Within DFT-PBEsol, YSn [P21/m] is found to have a θD from the mean sound velocity of 266.1 K.

A (10-10) slab of IrRu2Sc3 (approx. thickness: 8 Å, orientation: {211} (parent cubic basis), substitution: Pt for outermost Ir) was studied in DFT (LDA), where its work function Φ equals 3.4 eV.